intermetallic Ba2SrMg (P4mm, tetragonal), neutral vacancy on the Ba sublattice (V_Ba) (12-fold site), 32-atom simulation cell | rVV10 | N(E) within ~0.4 eV of EF 1.377 states/eV per atom
intermetallic CrRu3Al2 (Cmmm, orthorhombic) | DFT (r2SCAN) | N(E) within ~0.4 eV of EF 0.631 states/eV per atom | spin polarisation in the vicinity of the Fermi level 45.83 % | maximum local spin moment 1.723 Bohr magnetons
Hf6Al2N (Fm-3m), neutral H interstitial, 36-atom cell | DFT (r2SCAN) | N(E) within ~0.4 eV of EF 0.676 states/eV per atom
intermetallic Mg2TiGa (P4/mmm, tetragonal), neutral vacancy on the Ti sublattice (V_Ti), 32-atom simulation cell | DFT (r2SCAN) | N(E) within ~0.4 eV of EF 0.538 states/eV per atom
SrMg6Ge2 (strontium magnesium germanide) (P4/mmm, tetragonal), substitutional Bi on the Ge site (Bi_Ge), on 1 of 8 sublattice sites | PBEsol+D3(BJ) | N(E) within ~0.4 eV of EF 0.356 states/eV per atom
Pd4CuAgSn8 (C2/m) | BLYP | N(E) within ~0.4 eV of EF 0.384 states/eV per atom
Mg5GaSn (P4/mmm), Si substituting for Ga, 1 in 8 | TPSS (remark: doubtful) | N(E) within ~0.4 eV of EF 0.280 states/eV per atom
ThIr2Ge2 (thorium iridium germanide) (Cmme, orthorhombic), substitutional As on the Ge site (As_Ge) (5-fold site), on 1 of 12 sublattice sites | DFT (PBEsol) | N(E) within ~0.4 eV of EF 0.497 states/eV per atom
MgSc3Ir2 (P4/mmm), Ca substituting for Mg, 1 in 4 | r2SCAN+SOC | N(E) within ~0.4 eV of EF 0.538 states/eV per atom
La2PtCuGe4 (lanthanum platinum copper germanide) (C2, monoclinic), substitutional Zr on the La site (Zr_La) (next to 4 Cu, 10 Ge and 1 Pt), on 1 of 8 sublattice sites | r2SCAN+SOC | N(E) within ~0.4 eV of EF 0.329 states/eV per atom
intermetallic NiIn6 (P4/mmm, tetragonal) | DFT (PBEsol) | N(E) within ~0.4 eV of EF 0.492 states/eV per atom
Cu2 Ge1 O4 (Fddd, orthorhombic), substitutional Te on the Ge site (Te_Ge), on 1 of 4 sublattice sites | hybrid DFT (HSE06) (remark: not the ground state) | N(E) within ~0.4 eV of EF 0.000 states/eV per atom | net spin magnetisation per cell 8 Bohr magnetons | maximum local spin moment 0.772 Bohr magnetons
Pt2 S5 Se1 Ti1 (P3m1, trigonal), substitutional I on the Se site (I_Se), on 1 of 4 sublattice sites | rVV10 | N(E) within ~0.4 eV of EF 0.303 states/eV per atom
Ti2CoNi2Si10 (titanium cobalt nickel silicide) (R-3m, rhombohedral), neutral vacancy on the Si sublattice (V_Si) (next to 3 Ni, 6 Si and 1 Ti), 45-atom simulation cell | hybrid DFT (HSE06) | N(E) within ~0.4 eV of EF 0.258 states/eV per atom
intermetallic MoIr2 (Pnma, orthorhombic) | r2SCAN+SOC | N(E) within ~0.4 eV of EF 0.522 states/eV per atom
Cu3 P1 Se4 (P-43m, cubic), neutral vacancy on the Se sublattice (V_Se), 32-atom simulation cell | hybrid DFT (HSE06) | N(E) within ~0.4 eV of EF 0.127 states/eV per atom